DFT results

1. Hf1 O4 Zr1 (space group Cmmm), Ga incorporated on the Zr sublattice, Δμi = 0 for all elements, relative to the elemental phases: HSE06 (remark: a hybrid suits this metal reservoir poorly; not checked against measurements) defect formation energy at mid-gap 5.86 eV, stable charge state q at midgap EF -1 e, formation energy at the VBM for charge state +3 4.89 eV, formation energy at the VBM for charge state -1 8.52 eV
2. interstitial B at the coincidence interface of RuAl(110) with N-terminated TiN(111), 1 solute per 1.64 nm², 13:21 surface unit cell match, twist angle 11.3°, TiN strain 1.7% and -1.2%: r²SCAN (remark: not checked against measurements; an idealized interface, with no sites tried inside the TiN) energy of the solute at its most stable segregation site minus that at an interstitial site in bulk RuAl -0.81 eV
3. wurtzite AlN doped with 16.7% In on the cation sites, (0001) monodomain film, in-plane biaxial strain +2%, a single quasi-random Al40In8N48 configuration: r2SCAN+rVV10 frozen-ion piezoelectric constant e33 -0.42 C m⁻², internal-strain contribution to the piezoelectric constant e33 2.16 C m⁻², frozen-ion elastic constant C33 414 GPa
4. amorphous In-Ga-Zn oxide (In:Ga:Zn = 4:1:1), O atom (neighbours In at 2.02 Å (which has 4 O), In at 2.06 Å (5 O), In at 2.23 Å (6 O)), defect-free, quenched sample 1, 1 eV broadening, energy scale calibrated to ZnO's measured peak: LAK with a full core hole on r2SCAN geometries (remark: such values missed their lab check; a learned potential made the glass) O K-edge absorption onset at a cross section of 0.25 Mb 530.87 eV, centre of gravity of the oxygen K-edge X-ray absorption spectrum over 528–548 eV 538.04 eV, O K-edge XANES peak energy (peak 1 of 4) 533.1 eV, position of the 2nd of 4 oxygen K-edge absorption peaks 534.5 eV, O K-edge photoabsorption peak location (no. 3 of 4) 536.6 eV, X-ray absorption peak energy Ep (O K edge, 4th of 4 peaks) 543.5 eV
5. gaseous Ni(tmeda)(SiH3)Cl, tmeda: tetramethylethylenediamine: r2SCAN-D4//ωB97X-D3(BJ) singlet–triplet energy difference (triplet minus singlet) 24.7 kJ/mol
6. reaction Rh(MeCp)* + O* → Rh(cyclo[C(CH2)CHCHCHCH])* + OH* on Rh(211): harmonic transition-state theory on r2SCAN+rVV10//rev-vdW-DF2 (remark: the same calculation in rev-vdW-DF2 missed its lab check on barriers; the slab's lower magnetic state isn't used) log10 of the forward rate constant in site⁻¹ s⁻¹ at 200 °C and unit coverages -0.5, log10 of the forward rate constant in site⁻¹ s⁻¹ at 300 °C and unit coverages 1.8, log10 of the forward rate constant in site⁻¹ s⁻¹ at 400 °C and unit coverages 3.5, log₁₀(k_−1/s⁻¹), reverse step, per site with θ = 1 for each reacting adsorbate, T = 300 °C -3.0
7. CH3C(C)O on the (111) surface of copper: rev-vdW-DF2 (remark: this method missed its lab check) formation energy relative to CH4(g), H2O(g) and H2(g) 4.53 eV
8. isolated neutral Na–Fe atom pair, lowest-lying state found, classical elastic scattering, repulsive part of the interaction, Na initially at rest, vs. Fe lab kinetic energy: scalar-relativistic r2SCAN (remark: not checked against measurements) cross-section for nuclear stopping at an energy of 343 eV 389 eV Å², cross-section for nuclear stopping at an energy of 1029 eV 646 eV Å², cross-section for nuclear stopping at an energy of 3429 eV 998 eV Å², cross-section for nuclear stopping at an energy of 10287 eV 1380 eV Å²
9. hydroxylated α-cristobalite SiO2(101) (single silanols, 4.9 OH/nm²), N atom (in C12H31MoN4; bonded to 2 C and Mo; N-C 1.45 to 1.46 Å, N-Mo 1.96 Å) of the adsorbed product of the step O-H* + Mo(NtBu)2(NMe2)2 → O-Mo(NtBu)(NHtBu)(NMe2)2*, coverage 0.61 × 10¹⁴ cm⁻²: r2SCAN on r2SCAN+rVV10 geometries (remark: the product may have lower forms) net Bader charge of the nitrogen atom in the ground state -1.20 e, Bader charge of N with the core hole (hole charge included) -1.16 e, number of electrons gained by the adsorbate on core-hole formation from Bader analysis, which overestimates the charge transfer 0.10
10. beta-Si3N4 (space group P63/m), interstitial Fe, charge 0, spin 1, about S6 symmetry, nucleus: N with 3 Si at 1.73 Å, 3.3 Å from the atom with the most spin, mean of 6 alike: HSE06 smallest-magnitude principal value of the ¹⁴N hyperfine tensor -1.83 MHz, ¹⁴N A-tensor eigenvalue of intermediate magnitude -2.13 MHz, principal ¹⁴N hyperfine coupling constant of largest magnitude -2.16 MHz, core polarisation term of the ¹⁴N isotropic HFCC 0.04 MHz
11. gas-phase dissociation SiF4(NH3)⁺ (in loosely held pieces) → SiF4⁺ + NH3: ωB97M-V//ωB97X-D3(BJ) (remark: not checked against measurements; unsure, as CCSD(T) disagrees) dissociation energy (T = 0 K) 5.34 eV
12. amorphous phase of In-Ga-Zn-O with 2:2:1 cation stoichiometry, O atom (neighbours Ga at 1.97 Å (which has 5 O), In at 2.17 Å (5 O), In at 2.32 Å (5 O), In at 2.33 Å (5 O)), non-defective cell, melt-quench realization 6: r2SCAN ΔSCF (remark: not checked against measurements; a learned potential made the glass) O 1s BE shift vs. mean O BE of the defect-free film -0.03 eV
13. bare Ru(0001), reaction HfCp(NMe2)3 → Hf(C5H5)(NMe2)2* + NMe2* (HfCp(NMe2)3 = (cyclopentadienyl)tris(dimethylamido)hafnium) at a full inhibitor layer of benzaldehyde (bound by benzaldehyde → C7H5O* + ½ H2; 2.5 per nm²), less one molecule per cell,, 1.57 nm² cell: r2SCAN+rVV10 (remark: not checked against measurements) saddle-point energy relative to the isolated reactants 0.75 eV, surface reaction barrier starting from the adsorbed state 1.95 eV, ETS(inhibited) − ETS(uninhibited), each at its best site 3.24 eV, E(adsorbed products) − E(separated reactants) 0.21 eV
14. Cl_O in a-InGaZnO4: HSE06 (remark: a learned potential made the glass; not checked against measurements; some of its traps are shallow in r2SCAN, and may ionise in a larger cell) standard deviation of the (+1/-1) charge transition level over sites 0.41 eV
15. nitrogen-on-oxygen substitutional defect in amorphous indium-gallium-zinc oxide (In:Ga:Zn molar ratio of 1:1:2), charge +1, as N bonded to an O, with O bonded to Zn at 1.98 Å, Zn at 2.05 Å, and N bonded to Zn at 1.98 Å, Zn at 2.04 Å, In at 2.14 Å: r²SCAN (remark: a learned potential made the glass) r(O–N) 1.525 Å, highest harmonic vibrational frequency of the defect atoms (host fixed) 743 cm-1, Bader charge of that O -0.88 e, Bader charge of that N -0.86 e
16. the reaction C2H6* → C2H5* + H* on Al-terminated Al3Ta(110): optB88-vdW//rev-vdW-DF2 (remark: not checked against measurements) reaction energy with each species adsorbed separately 0.52 eV
17. an O vacancy near the interface of HfO2/SiO2 on Si(001), 0.3 Å into the Si from interface 1, the upper (001) face of Si against SiO2, total charge 0, reaction: Si-Si + H2O → Si-OH + H-Si: r²SCAN (remark: one path at one site in one model; not checked against measurements) barrier for the forward reaction 3.22 eV, activation energy of the reverse reaction 1.62 eV, EFS − EIS 1.60 eV
18. pristine Mo(110), reaction MoCl5 → MoCl4* + Cl* at a full inhibitor layer of methanesulfonic acid (bound by MeSO3H → CH3SO3* + ½ H2; 5.9 per nm²), less one molecule per cell,, in-plane cell area 1.54 nm²: rev-vdW-DF2//r2SCAN+rVV10 (remark: not checked against measurements; the reference layer relaxed to a lower form) E(adsorbed products) − E(separated reactants) -0.86 eV
19. amorphous phase of In-Ga-Zn-O with 1:3:2 cation stoichiometry, Zn atom (bonded to 4 O and 1 H; to 5 O without the defect; 1.85 Å from the defect) at an O vacancy holding one H (charge -1; as H on metal; the missing O was bonded to 3 Ga and 1 Zn; nearest metals Ga at 2.0 Å, Ga at 2.2 Å, Ga at 2.4 Å, Zn at 2.4 Å and Ga at 3.0 Å): r²SCAN (remark: not checked against measurements; a learned potential made the glass; it may ionize in a larger cell; metals trap two of the electrons, and in HSE06 such forms are almost never as stable as charge +1; includes a lasting rearrangement of the glass; without the cell's charged background, about 0.2 eV higher per unit of positive charge; with the core hole its sign may differ) initial-state contribution to the Zn 1s binding energy shift from the average over Zn atoms in the defect-free film 0.24 eV, initial-state zinc 1s core-electron binding energy minus that of the same atom without the defect 0.30 eV
20. thermal ALD, film: MoSi2, starting surface: tetragonal MoSi2(112), Si-terminated, pulse sequence: Mo(PF3)6, SiH3N(CH3)2, doses: 10 Pa for 2 s then 100 Pa for 10 s, with 5 s purges: a mean-field microkinetic model on r2SCAN+rVV10//rev-vdW-DF2 (worse than guessing on published processes) (remark: this model missed its lab check; saturation is unsure, as dense layers rebuild the surface; no growth of MoSi2, with solid SiC favoured; that may be false, as this functional puts deposition too far uphill) net number of Mo atoms deposited per unit area per cycle at 100 °C 0.00 atoms/nm², net number of Si atoms deposited per unit area per cycle at 100 °C 0.00 atoms/nm²
21. Bi adatom on a freestanding 2H-WS2 monolayer: HSE06 (remark: such sites, shapes and spins missed their lab check) h_Bi above the outer atomic plane (q = 0) 3.57 Å, net atomic charge of Bi from Bader analysis, charge state 0 0.05 e
22. hydroxylated monoclinic HfO2(001) surface with a bridging OH density of 7.6 nm⁻², reaction O-H* + O-Hf(NMe2)3* → (O)2Hf(NMe2)2* + HNMe2 (later ligand exchange; following O-H* + Hf(NMe2)4 → O-Hf(NMe2)3* + HNMe2; the grafted Hf is bonded to two O and one OH of the surface), in-plane supercell area 1.06 nm²: r2SCAN+rVV10 ZPE correction to Ea -0.13 eV, ZPE contribution to the reaction energy, taken to the separated products -0.04 eV
23. Si-O bond breaking by H2SO4(aq) in SiO2 modeled as a Si(OSiH3)2F-OSiH3 cluster, reactants plus 3 explicit H2O, preformed etchant complex conc. 1 M, associative mechanism: r2SCAN-D4/SMD//B3LYP-D4 (remark: this method missed its lab check; the change with temperature is unreliable) per-bond log10 TST rate (rate in s⁻¹) for 1 M preassociated etchant at T = 80 °C 0.1, per-bond log10 TST rate (rate in s⁻¹) for 1 M preassociated etchant at T = 160 °C 0.4
24. Er-doped anatase TiO2 with 2 Er substituting for Ti and 1 oxygen vacancy per 16 formula units, most stable configuration found, fully relaxed cell, P1 symmetry, ideal anatase axes with a ≤ b: r2SCAN+rVV10 (remark: this method missed its lab check; the anatase cell is probably only metastable; functionals disagree on whether it's polar; the cell is polar, so this may be a frozen ferroelectric's response) soft-mode frequency ωs in the a direction 252 cm-1, soft-mode frequency (E ∥ b) 244 cm-1, soft-mode frequency ωs in the c direction 339 cm-1, ratio of the soft-mode dielectric strength to the ionic permittivity along a 0.27, Δε_soft/ε_ion along b 0.26, soft-mode dielectric strength normalised to the sum over all polar phonons (E ∥ c) 0.09
25. 3C-SiC:Ga (F-43m, 1.56% of Si sites, [Ga] = 7.6×10²⁰ cm⁻³), neutral dopants on a regular lattice, r2SCAN cell of the dopant-free crystal, SOC off: LAK on r2SCAN geometries (remark: not checked against measurements) Fermi energy measured down from the top of the valence band in the dopant-free host with as many holes and a uniform neutralizing background 0.099 eV
26. Si0.5Ge0.5(100)-(2×1):Cl (one Cl per dimer atom), etch step (*Ge)2(*SiCl)GeCl + HCl(g) → (*Ge)2GeCl2 + *SiHCl (HCl breaking the Ge-Si dimer bond), Ge site with initial bond lengths Ge–Cl 2.16 Å, Ge–Ge 2.44 and 2.45 Å, Ge–Si 2.47 Å, cleavage of the 2.47 Å bond, 1.22 nm² surface cell: transition-state theory on HSE06-D3(BJ)//r2SCAN+rVV10 (remark: r2SCAN+rVV10 missed its lab check on barriers; one random arrangement of the alloy) log10 of the forward rate per vacant site (s⁻¹) from the gas at a reactant partial pressure of 1 Torr and 25 °C -24.3, log10 of the forward rate per vacant site (s⁻¹) from the gas at a reactant partial pressure of 1 Torr and 250 °C -12.7, log10 of the forward rate per vacant site (s⁻¹) from the gas at a reactant partial pressure of 1 Torr and 600 °C -6.4, base-10 logarithm of the first-order rate constant in s⁻¹ for reaction of the adsorbed reactant at 25 °C -18.0, base-10 logarithm of the first-order rate constant in s⁻¹ for reaction of the adsorbed reactant at 250 °C -5.4
27. SiO2/Si(001) interface (model 3), Si dangling bond (backed by three Si, a centre of the Pb family) with added NH2 near the interface, 0.9 angstroms inside the silicon from interface 1: HSE06 (remark: one site in one model; the site was built around H, so may be tight; a lower structure may be missing; not checked against measurements) binding energy with respect to a gas-phase NH2 radical, positive when bound, with charge q = 0 before and after 3.69 eV, binding energy (positive if bound) relative to a free NH2 radical (Fermi level at the VBM of Si) 3.69 eV, binding energy (positive if bound) relative to a free NH2 radical (Fermi level at mid-gap of Si) 3.69 eV, binding energy (positive if bound) relative to a free NH2 radical (Fermi level at the CBM of Si) 3.41 eV
28. B19 AuCd (space group Pmma): r2SCAN + SOC + Boltzmann transport (remark: the same calculation in r2SCAN missed its lab check) λa at 295 K, electron mean free path from (ρλ)_a/ρph,a 10.8 nm, b-axis electron mean free path at 295 K, ρλ/ρph 9.14 nm, electron mean free path λ along c at 295 K, from the ρλ product and the phonon-limited resistivity 9.70 nm, a-axis electron mean free path at 295 K (current-weighted average) 11.2 nm, b-axis electron mean free path at 295 K (current-weighted average) 10.0 nm, current-weighted electron mean free path along the c axis at 295 K 10.1 nm
29. ZrO2 (polar orthorhombic Pca2₁) doped with Sr on 3.12% of the cation sublattice and charge-balanced by vacancies on 1.56% of O sites, one Zr31SrO63 quasi-random supercell as a single-domain (001) film, equibiaxial strain of +1%, Voigt axes set with 1 on the long axis and 3 on the polarization vector counted from the fluorite structure: r²SCAN (remark: not checked against measurements) effective thin-film piezoelectric coefficient d33,f (substrate-clamped, along the surface normal) -4.95 pm/V
30. gas-phase reaction TaCl3 → TaCl2 + Cl: a collision-limit estimate on CCSD(T)//PBE0-D3(BJ) (remark: not checked against measurements; a ground state's spin is unsure) log10 k∞ (s⁻¹), upper bound, 200 °C -34.4, log10 k∞ (s⁻¹), upper bound, 300 °C -25.6, log10 k∞ (s⁻¹), upper bound, 400 °C -19.3
31. Si (space group Fd-3m), ordered alloy with Ge on 1 of 2 Si sites, neutral SiGe cell of symmetry F-43m, in tension along [111], other stresses relaxed: r²SCAN true stress at 1% tensile strain 1.73 GPa, true stress at 2.5% tensile strain 4.26 GPa, true stress at 5% tensile strain 8.16 GPa, true stress at 7.5% tensile strain 11.5 GPa, true stress at 10% tensile strain 14.2 GPa, true stress at 12.5% tensile strain 16.2 GPa
32. the (11-27)[1-100] symmetric tilt grain boundary in hcp Ti: LDA + Landauer transport (remark: the same calculation in r2SCAN missed its lab check; a lower structure may exist; may depend on the cell's size; its magnetic state is unsure) RA 3.26 fΩ m², mean electron reflection probability 69.8 %, Landauer conductance divided by cross-sectional area 0.2139 ×10¹⁵ S/m²